Simulation summary

HSE06+D3 run on Na2SnSbI [R3m] finished: enthalpy of formation = -0.7 eV atom⁻¹
r²SCAN run on Mo2P [P-62m], (10-10) surface finished: work function = 4.5 eV
an optimally tuned hybrid with spin-orbit coupling run on Ba2PbTiO6 [Fm-3m] finished: calculated band gap = 3.2 eV
derived from AMSET without the carriers' screening of phonons (r2SCAN's bands fitted to HSE06's, with spin-orbit coupling), and from the phonons' Boltzmann equation (r2SCAN+rVV10) run on Cd5Te4S [R3m] finished: figure of merit zT at 600 K and optimal electron doping, with κl scaled from its 300 K value = 0.15
r²SCAN run on ZrAg2 [P6/mmm] finished: root-mean-square band velocity at EF = 5.43 10⁵ m/s, plasma frequency along the a axis = 4.72 eV, plasma frequency for light polarized along b = 4.72 eV, ωp,c = 5.99 eV
r2SCAN+U run on MnVO4 [P-1] finished: volume per atom = 10 Å³/atom
r²SCAN run on Sc8Hf3TaN12 [P6_3/mmc] finished: net magnetic moment μ = 0.0 Bohr magnetons per atom
r2SCAN+rVV10 run on Re2SeS3 [P-1], (001) surface finished: surface energy σ = 0.2 J/m2
HSE run on Na3(CN2)(N3) [Pm-3m] finished: calculated band gap = 4.1 eV
r²SCAN run on Pd5CuBe3 [I4mm] finished: calculated density = 9.58 g/cm^3, E_hull (compound itself excluded from the hull) = 3 meV atom⁻¹, atomisation energy per atom = 4.46 eV atom⁻¹, density of states at the Fermi level = 0.24 per eV per atom
HSE run on HgGeS [P21/m] finished: calculated band gap = 0.5 eV
r2SCAN+rVV10 run on Cs2RuOs(CN)6 [Fm-3m], (1 1 0)-oriented surface finished: ionization potential (IP) = 5.6 eV
r2SCAN+rVV10 run on Li2GeSe2 [P2_1/m] finished: net magnetic moment μ = 0.0 Bohr magnetons per atom
r2SCAN+U+rVV10 run on CaTiCl6 [P321] finished: shear modulus = 10 GPa, Young's modulus of elasticity = 26 GPa
r²SCAN run on Li2In3Ge3 [P3m1] finished: calculated density = 5.20 g/cm^3, atomisation energy per atom = 2.96 eV atom⁻¹, density of states at the Fermi level = 0.253 per eV per atom
r²SCAN run on TlAlGeSiO6 [I4_1/a] finished: net magnetic moment μ = 0.0 Bohr magnetons per atom